Q: What does HSE06 give for BiInO4 (P2/c)?
A: The calculated smallest direct band-gap energy E_g,dir is 1.11 eV, the bandgap calculated with spin–orbit coupling (SOC) is 1.15 eV and the calculated minimum vertical band gap in the presence of SOC is 1.15 eV.